* GaN (gallium mononitride) (P6<sub>3</sub>mc), ordered alloy with aluminum at a site fraction x = 1/2 on the gallium sublattice, wurtzite-derived GaAlN<sub>2</sub> cell in P3m1, no net charge, (0001) planes fully occupied by aluminum, shear loading along [-12-10] on (10-10), relaxed so that only the applied shear stress remains: PBEsol τ<sub>true</sub> at shear strain γ = 21% 17.7 GPa, τ<sub>true</sub> at shear strain γ = 24.5% 18.3 GPa, τ<sub>true</sub> at shear strain γ = 28% 17.9 GPa